| crystal | case | method | remark | E$_{ads}$ for reactive adsorption from the gas phase (negative if exothermic) [eV] |
|---|---|---|---|---|
| AlMe3 adsorbed on Si(100)-(2×1), with one OH and one H on each dimer, and every OH on the same side of the row | coverage 0.85 per nm², reacted: split into AlC2H7O (with OH from the surface, on O) and CH3 (on Si), 1 Al-C bond opened | RPBE-D3//r2SCAN+rVV10 | not checked against measurements; counts from the monomer, though the vapour can be largely dimers; other products may be lower | -1.57 |